DFT results

- monoclinic Zr2V4Mo2Si3Ge in C2: PBEsol formation energy -0.39 eV atom⁻¹
- rhombohedral W4Mn3 in R-3m: LDA (remark: doubtful: it includes the strain energy of another functional's geometry) formation energy 0.30 eV atom⁻¹
- trigonal Rh2Au in P-3m1: PET-OMat-S (machine-learned potential) formation energy 0.13 eV atom⁻¹
- orthorhombic Mn2HfMoO8 in Cmmm: r2SCAN (remark: doubtful) formation energy -2.50 eV atom⁻¹
- KMoBr6 in R-3m: MACE-MPA-0 (machine-learned potential) (remark: doubtful: it relaxed to a cell whose proportions differ from the given one's by over 8%) formation energy -0.97 eV atom⁻¹
- orthorhombic InGa2AlSb4 in Ama2: r2SCAN formation energy -0.22 eV atom⁻¹
- CaLaAuCd in F-43m: PET-OMAD-S (machine-learned potential) formation energy -0.58 eV atom⁻¹
- Co2NiPd in P21/m: r2SCAN formation energy 0.05 eV atom⁻¹